Simulation summary

| Formula | System | Functional | Remark | Result |
|---|---|---|---|---|
| clean GaAs(110) | reaction PH3(g) → PH2* + H* (dissociative adsorption; PH2 goes to the Ga atom and H to the N atom) at two bonded surface atoms (bare Ga and bare N), 1.35 nm² cell | ωB97M-V//r²SCAN+rVV10 | not checked against measurements | E_ads before reaction (negative = bound) -0.79 eV; reaction energy relative to the separated reactants -1.68 eV; product energy referenced to the separated reactants, at the energetically preferred site found -1.97 eV |
| hydroxylated α-Al₂O₃(0001), with 15.3 bridging OH per nm² | reaction O-H* + SiF4 → O-SiF3* + HF (first ligand exchange), 1.37 nm² supercell | rev-vdW-DF2//r²SCAN+rVV10 | not checked against measurements; includes a rearrangement of the surface | adsorption energy E_ads of the reactant (negative = exothermic) -0.77 eV |
| hydroxylated (010) surface of β-Ga₂O₃ with terminal and bridging OH densities of 5.8 and 5.8 nm⁻², respectively | reaction O-GaEt2* + N2O → O-GaEt(OEt)* + N2 (oxidant's insertion; following O-H* + GaEt3 → O-GaEt2* + C2H6; the grafted Ga is bonded to one O and one OH of the surface), 1.37 nm² surface cell | ωB97M-V//r²SCAN+rVV10 | not checked against measurements | E_ads before reaction (negative = bound) -0.42 eV; overall reaction energy, from separated reactants to separated products -3.73 eV; E(separated products, best site found) − E(separated reactants) -4.33 eV; reaction energy to the adsorbed product state, referenced to the separated reactants, before desorption -3.95 eV; product desorption energy 0.22 eV |
| bare GaN(10-10) | reaction AlMe3 → AlMe2* + Me* (dissociative adsorption), 0.99 nm² cell | HSE06-D3(BJ)//r²SCAN+rVV10 | not checked against measurements | adsorption energy E_ads of the reactant (negative = exothermic) -2.29 eV; reaction energy relative to the separated reactants -3.06 eV; ΔE from isolated reactants to the product in its lowest-energy configuration found -3.31 eV |
| otherwise clean GaAs(001)-c(4×4)α | reaction H2(g) + CH3* → H* + CH4(g) (exchange with a surface group; the molecule's H atom bonds to the surface group's C atom, and the rest of the molecule stays on the surface) at a surface Ga atom, a neighbouring As bears H, the dimer is the middle one of its block, 1.28 nm² cell | RPBE//r²SCAN+rVV10 | not checked against measurements | E_ads before reaction (negative = bound) 0.04 eV; overall reaction energy, from separated reactants to separated products 0.39 eV; E(separated products, best site found) − E(separated reactants) -0.42 eV; reaction energy to the adsorbed product state, referenced to the separated reactants, before desorption 0.47 eV |
| SnF₄(001) | ligand transfer F* + TiCl4 → Cl* + TiFCl3, which hands Cl to a top Sn atom (originally bonded to 6 F; already with 1 Cl in place of as many F), 1.65 nm² surface cell | HSE06-D3(BJ)//r²SCAN+rVV10 | not checked against measurements | E_ads before reaction (negative = bound) -0.39 eV; reaction energy to the adsorbed products, referenced to the separated reactants, excluding desorption 0.29 eV; ΔE_rxn (separated reactants → separated products, lowest-energy surface configuration found) 0.35 eV |
| Ge(100)-(2×1), with one H on each dimer atom | etch step (*Ge)2(*GeH)GeH + HCl(g) → (*Ge)2GeHCl + *GeH2 (HCl breaking the Ge-Ge dimer bond), 1.28 nm² cell | RPBE//r²SCAN+rVV10 | not checked against measurements | adsorption energy E_ads before reaction (negative = exothermic) 0.15 eV |
| LaF₃(0001) | ligand transfer F* + SiHCl(CH3)2 → H* + SiFCl(CH3)2, which hands H to a top La atom (originally bonded to 9 F), 1.33 nm² surface cell | rev-vdW-DF2//r²SCAN+rVV10 | not checked against measurements | E_ads before reaction (negative = bound) -0.48 eV; net reaction energy including product desorption, relative to the separated reactants 1.01 eV; reaction energy to the adsorbed products, referenced to the separated reactants, excluding desorption 0.47 eV; E_des of the gaseous product 0.54 eV |
| α-cristobalite SiO2(101) with 4.9 single silanols per nm² | reaction O-SbCl2* + H → O-SbCl* + HCl (ligand's removal by a hydrogen atom; following O-H* + SbCl3 → O-SbCl2* + HCl; the grafted Sb is bonded to one O of the surface), 1.63 nm² cell | RPBE//r²SCAN+rVV10 | not checked against measurements | E_ads before reaction (negative = bound) 0.08 eV; overall reaction energy, from separated reactants to separated products -0.90 eV; E(separated products, best site found) − E(separated reactants) -1.04 eV; reaction energy to the adsorbed product state, referenced to the separated reactants, before desorption -0.99 eV; product desorption energy 0.08 eV |
| silicon (100) surface in the 2×1 reconstruction with one chlorine atom at each end of every dimer | etch step Cl2(g) → Cl (held as an anion, near the surface but with no covalent bond to it) + Cl (on the site's neighbour Si and the site's own Si), with the surface's Si-Si (the named bond) parted (the first reaction of Cl2 near the Si-Si back bond of (*Ge)(*Si)SiCl2; once the site has reacted with 1 Cl2; Ge in place of one of the site's Si neighbours), 1.18 nm² surface cell | rev-vdW-DF2//r²SCAN+rVV10 | not checked against measurements; includes the strain of a crowded layer | adsorption energy E_ads before reaction (negative = exothermic) -0.22 eV; reaction energy from separated reactants to product 0.22 eV |
| bare GaAs(110) surface | reaction AsH3(g) → AsH2* + H* (dissociative adsorption; AsH2 goes to the Al atom and H to the As atom) at two bonded surface atoms (bare Al and bare As), 1.35 nm² surface cell | r²SCAN+rVV10 | not checked against measurements | E_ads before reaction (negative = bound) -0.81 eV; reaction energy relative to the separated reactants -0.33 eV; product energy referenced to the separated reactants, at the energetically preferred site found -0.90 eV |
| amorphous Si₂N₂O with NH₂, OH and NH surface densities of 1.7, 3.4 and 3.4 nm⁻², respectively | etch step (*NH)2(*O)Si(OH) + HF(g) → (*NH)2SiF(OH) + *OH (HF breaking the Si-O back bond), Si center, neighbors before reaction O (1.62 Å), O (1.66 Å), N (1.70 Å) and N (1.73 Å), scission of the 1.66 Å bond, 1.18 nm² cell | RPBE//r²SCAN+rVV10 | not checked against measurements; one patch of a glass that a learned potential made; one site of one small amorphous model; the surface is metastable, as it has a lower form | adsorption energy E_ads before reaction (negative = exothermic) -0.50 eV |
| InN(000-1) surface with hydrogen adatoms | reaction GaH(g) + H* → GaH2* (insertion in a surface bond) at a surface N atom, 3/4 ML H, 1.30 nm² supercell | r²SCAN+rVV10 | not checked against measurements | E_ads before reaction (negative = bound) -1.72 eV; reaction energy relative to the separated reactants -1.68 eV |
| (0001) surface of β-Si₃N₄ covered with NH₂ (6.0 nm⁻²) and NH (6.0 nm⁻²) | reaction N-H* + B(OEt)3 → N-B(OEt)2* + EtOH (first ligand exchange), 1.50 nm² supercell | rev-vdW-DF2//r²SCAN+rVV10 | not checked against measurements | adsorption energy E_ads of the reactant (negative = exothermic) -0.68 eV; energy of the separated products relative to the separated reactants 0.10 eV; reaction energy at the best site found, after byproduct desorption and relative to the separated reactants 0.00 eV; ΔE_rxn from separated reactants to products still adsorbed on the surface -0.34 eV; gaseous product desorption energy 0.45 eV |
| NiCl2(10-14) | ligand transfer Cl* + CH3COOH → CH3COO* + HCl, which hands CH3COO to a top Ni atom (originally bonded to 5 Cl), 1.44 nm² cell | rev-vdW-DF2//r²SCAN+rVV10 | not checked against measurements | E_ads before reaction (negative = bound) -0.88 eV; net reaction energy including product desorption, relative to the separated reactants 0.37 eV; reaction energy to the adsorbed products, referenced to the separated reactants, excluding desorption 0.31 eV; E_des of the gaseous product 0.06 eV |
| MgCl₂(10-14) | ligand transfer Cl* + BBr3 → Br* + BClBr2, which hands Br to a top Mg atom (originally bonded to 5 Cl), 1.56 nm² surface cell | HSE06-D3(BJ)//r²SCAN+rVV10 | not checked against measurements | E_ads before reaction (negative = bound) -0.84 eV; net reaction energy including product desorption, relative to the separated reactants -0.17 eV; reaction energy to the adsorbed products, referenced to the separated reactants, excluding desorption -0.63 eV; E_des of the gaseous product 0.46 eV |
| (100)-oriented nickel with a clean surface | etch step NF3(g) → 2 F (each on 2 Ni) + NF (on 4 Ni) (NF3 breaking its N-F bond), 0.96 nm² surface cell | r²SCAN+rVV10 | not checked against measurements | E_ads before reaction (negative = bound) -0.65 eV; reaction energy from the separated reactants to the product -7.24 eV |
| fluorinated wz-ZnO(10-10), 11.9 F nm⁻² | ligand transfer F* + SnCl2 → Cl* + SnFCl, which hands Cl to a top Zn atom (originally bonded to 4 F and 1 O), 1.34 nm² surface cell | ωB97M-V//r²SCAN+rVV10 | not checked against measurements; the surface is metastable, as it has a lower form | E_ads before reaction (negative = bound) -1.41 eV; net reaction energy including product desorption, relative to the separated reactants -0.33 eV; reaction energy to the adsorbed products, referenced to the separated reactants, excluding desorption -1.87 eV; E_des of the gaseous product 1.54 eV |
| surface site with coordination number 5 on α-AlF₃(01-12) | ligand transfer F* + HI → I* + HF, which hands I to a top Al atom (originally bonded to 5 F), 1.92 nm² surface cell | HSE06-D3(BJ)//r²SCAN+rVV10 | not checked against measurements | E_ads before reaction (negative = bound) -0.82 eV; net reaction energy including product desorption, relative to the separated reactants 0.36 eV |
| hydroxylated monoclinic HfO₂(-111) surface with terminal and bridging OH densities of 2.3 and 2.3 nm⁻², respectively | reaction O-SiH2(NEt2)* + H2O → O-SiH2(OH)* + HNEt2 (co-reactant's ligand exchange; following O-H* + SiH2(NEt2)2 → O-SiH2(NEt2)* + HNEt2; the grafted Si is bonded to one O of the surface), 1.31 nm² surface cell | ωB97M-V//r²SCAN+rVV10 | not checked against measurements | E_ads before reaction (negative = bound) -1.28 eV; overall reaction energy, from separated reactants to separated products -0.38 eV; E(separated products, best site found) − E(separated reactants) -0.52 eV |
| hydroxylated anatase TiO2(001), with 4.7 terminal OH per nm² | reaction O-TiF3* + H2O → O-TiF2(OH)* + HF (co-reactant's ligand exchange; following O-H* + TiF4 → O-TiF3* + HF; the grafted Ti is bonded to one O and one OH of the surface), 1.28 nm² cell | ωB97M-V//r²SCAN+rVV10 | not checked against measurements | E_ads before reaction (negative = bound) -0.71 eV; overall reaction energy, from separated reactants to separated products 0.47 eV; E(separated products, best site found) − E(separated reactants) 0.19 eV; reaction energy to the adsorbed product state, referenced to the separated reactants, before desorption 0.08 eV; product desorption energy 0.39 eV |
| (2×1)-reconstructed Si₀.₅Ge₀.₅(100) surface with each dimer atom terminated by one fluorine atom | etch step (*Ge)(*Si)(*SiF)GeF + HF(g) → (*Si)(*SiF)GeF2 + *GeH (HF breaking the Ge-Ge back bond), Ge bound before reaction to one F (1.75 Å), two Si (2.40 and 2.47 Å) and another Ge (2.43 Å), of which the 2.43 Å bond breaks, 1.22 nm² in-plane cell | HSE06-D3(BJ)//r²SCAN+rVV10 with a ωB97M-V cluster correction | not checked against measurements; one random arrangement of the alloy | adsorption energy E_ads before reaction (negative = exothermic) -0.49 eV; reaction energy from separated reactants to product 0.31 eV |
| LiF(100) | ligand transfer F* + SiI(CH3)3 → I* + SiF(CH3)3, which hands I to a top Li atom (originally bonded to 5 F), 1.18 nm² surface cell | ωB97M-V//r²SCAN+rVV10 | not checked against measurements | E_ads before reaction (negative = bound) -0.35 eV; reaction energy to the adsorbed products, referenced to the separated reactants, excluding desorption 0.04 eV; ΔE_rxn (separated reactants → separated products, lowest-energy surface configuration found) -0.11 eV |
| clean zincblende ZnS(110) | etch step COF2(g) → COF (on 1 S) + F (on 1 Zn) (COF2 breaking its C-F bond), 1.22 nm² surface cell | HSE06-D3(BJ)//r²SCAN+rVV10 | not checked against measurements | E_ads before reaction (negative = bound) -0.49 eV; reaction energy from the separated reactants to the product 0.16 eV |